Calculated properties

DFT-r2SCAN run on monoclinic Nb3VO8 (Cm), (0 1 0) slab, Nb3VO8 termination above Nb3VO8 finished: surface formation energy = 0.82 J/m^2
DFT-r2SCAN run on jeremejevite (Al6(BO3)5F3), (10-10) slab, half a layer of F termination above 2 O finished: surface formation energy = 1.22 J/m^2
r2SCAN+U run on orthorhombic Fe4O5 (Cmcm), (1 3 0) slab, half a layer of FeO termination above FeO, O, Fe, O, FeO and FeO finished: surface formation energy = 0.95 J/m^2
DFT-r2SCAN run on orthorhombic TaSn2 (Fddd), (0 1 0) slab, Sn termination above Ta2Sn2 finished: surface formation energy = 1.27 J/m^2
r2SCAN+U run on orthorhombic Sr2CoRhO5 (Cmc21), (0 1 0) slab, half a layer of O termination above Co finished: surface formation energy = 0.72 J/m^2
r2SCAN+rVV10 run on rhombohedral Sn3Te4 (R-3m), (0001) slab, Te termination above Sn finished: surface formation energy = 0.17 J/m^2
DFT-r2SCAN run on Zr8ON2 (C2/m), (001) surface, ending in half a plane of O over Zr4N finished: surface formation energy = 1.73 J/m^2
r2SCAN+rVV10 run on rhombohedral germanium telluride (R-3m), (0001) slab, Te termination above Ge finished: surface formation energy = 0.15 J/m^2
DFT-r2SCAN run on LiGe2N3 (Cmc21), (110) surface, ending in LiGeN over N finished: surface formation energy = 1.52 J/m^2
r2SCAN+U run on triclinic SrCo2(PO4)2 (P-1), (1 -1 1) slab, O termination above Co finished: surface formation energy = 0.66 J/m^2
DFT-r2SCAN run on β-zinc pyrophosphate, (1 1 -1) slab, half a layer of O termination above half a layer of O and P finished: surface formation energy = 0.90 J/m^2
r2SCAN+rVV10 run on tetragonal neptunium tetrachloride (I41/amd), (1 0 1) slab, Cl termination above Cl and 2 Cl finished: surface formation energy = 0.17 J/m^2
DFT-r2SCAN run on ZrCuSiP (P4/nmm), (112) surface, ending in P over Zr finished: surface formation energy = 1.55 J/m^2
DFT-r2SCAN run on tetragonal Fe3AlSi2 (P4/mmm), (1 0 0) slab, half a layer of AlSi2 termination above 3 Fe finished: surface formation energy = 3.12 J/m^2
DFT-r2SCAN run on monoclinic copper(II) fluoride, (1 1 -1) slab, F termination above F and 2 Cu finished: surface formation energy = 0.55 J/m^2
DFT-r2SCAN run on monoclinic Ba2Mg3Si4 (C2/m), (0 1 0) slab, Ba2Mg3Si4 termination above Ba2Mg3Si4 finished: surface formation energy = 0.93 J/m^2
DFT-r2SCAN run on monoclinic HfGe2O6 (C2/c), (1 1 0) slab, GeO2 termination above O finished: surface formation energy = 0.92 J/m^2
r2SCAN+rVV10 run on orthorhombic C7H8BNO2 (P212121), (0 1 0) slab, H (out of H2N) termination above 2 H (out of H2O), C (out of CH), C2H (out of C3H2), O, CH (out of C3H2), H (out of CH), 2 C, B, H, O (out of H2O), HN (out of H2N) and C finished: surface formation energy = 0.18 J/m^2
DFT-r2SCAN run on triclinic Na3MgHP2O8 (P-1), (0 1 0) slab, half a layer of NaMg termination above 2 O finished: surface formation energy = 0.78 J/m^2
DFT-r2SCAN run on monoclinic AgVTeO5 (P21/c), (0 1 0) slab, Ag (out of AgO) termination above O (out of AgO), O, V, O, Te, O and O finished: surface formation energy = 0.38 J/m^2
DFT-r2SCAN run on monoclinic Au4In (C2/m), (1 1 1) slab, Au4In termination above Au4In finished: surface formation energy = 0.75 J/m^2
DFT-r2SCAN run on tetragonal Ba2HfO4 (I4/mmm), (0 0 1) slab, O termination above Ba finished: surface formation energy = 0.59 J/m^2
DFT-r2SCAN run on rhombohedral Y2CS (R-3m), (10-14) slab, Y termination above CS finished: surface formation energy = 0.90 J/m^2
DFT-r2SCAN run on orthorhombic-I hafnium oxide (Pbca), (0 0 1) slab, O termination above O and Hf finished: surface formation energy = 1.94 J/m^2